Computed values

crystal  space group  system  method  remark  result
OH-terminated α-cristobalite SiO2(101) bearing 4.9 single Si–OH groups per square nanometer  -  N atom (in a molecule with no bond to the surface; bonded to 2 C and W; accepting an H bond from O; one of 2 alike) of intact adsorbed W(NtBu)2(NMe2)2, surface concentration Γ = 0.61 nm⁻²  r2SCAN ΔSCF on r2SCAN+rVV10 geometries  its lab check passed, but had no case like this  core-level N 1s binding energy (from the vacuum level of the adsorbate-free surface, calibrated to one measured line) 403.89 eV
pristine m-ZrO2(-111) surface  -  band of the rock of CH3 bonded to Si (mixed with the antisymmetric Si-C stretch of CH3 bonded to Si; the lower in wavenumber of 2 such; 2 modes per cell) at the reacting site after the step SiMe3(NMe2) → SiMe3* + NMe2*, slab model with a cell area of 1.3 nm²  rev-vdW-DF2  such values missed their lab check in r2SCAN+rVV10; the product may have lower forms  harmonic wavenumber (intensity-weighted mean) 739 cm-1
tungsten silicide  I4/mmm, #139  vacancy-assisted niobium migration, replacing tungsten, with a tungsten-site vacancy as its partner  r²SCAN  not checked against measurements; may not be converged with the cell's size; a structure wasn't relaxed in its final electronic state  solute-vacancy binding energy (positive if they attract) 0.02 eV
Ge-doped InN (P63mc, 6.25% of In sites substituted, 2.0×10²¹ cm⁻³)  -  neutral dopants arranged periodically, fixed undoped r2SCAN cell, without spin-orbit interaction  LAK on r2SCAN geometries  not checked against measurements  band velocity relative to the undoped band's (corrected for the array's band folding, at the Fermi surface) 0.99; spectral weight kept by the unfolded band (at the Fermi surface) 91 %; share of the band on Ge (at the Fermi surface) 3.7 %; share of the band on the replaced atom before doping (at the Fermi surface) 2.6 %
CoSi  P213  S trapped at a vacancy of Co, S next to 3 Co and 5 Si, including the vacancy's formation, S taken from S2 gas, removed Co referred to the pure element  RPBE on rescaled r2SCAN geometries  not checked against measurements  solution energy (without zero-point energy) 4.29 eV; solution energy (with zero-point energy from r2SCAN) 4.32 eV
CoCp(CO)2 adsorbed on Si0.5Ge0.5(100), with OH on each dimer's Si and H on its Ge, on alternate sides of the row  -  molecular adsorbate, areal density 0.82 nm⁻²  r2SCAN+rVV10  not checked against measurements; one random arrangement of the alloy  adsorption energy (negative if bound) -0.70 eV
single Ca atom on suspended single-layer 1T-HfSe2 with one V_Se in the top face  -  -  RPBE on r2SCAN+rVV10 geometries  the same calculation in r2SCAN+rVV10 missed its lab check; may not be converged  energy relative to the free atom (at the transition state for passing through) 0.51 eV; energy relative to an adatom on the pristine sheet (at the transition state for passing through) 3.27 eV
fluorine-terminated m-HfO2(001) with a bridging F density of 7.6 nm⁻²  -  C atom (bonded to 3 H and C; one of 2 alike) of intact adsorbed Ru(EtCp)2, surface concentration Γ = 0.95 nm⁻²  HSE06 ΔSCF on r2SCAN+rVV10 geometries  not checked against measurements; one of several forms of this termination; the surface is metastable, as it has a lower form  core-level C 1s binding-energy shift (relative to C bonded to 3 H and C in gaseous Ru(EtCp)2) -0.36 eV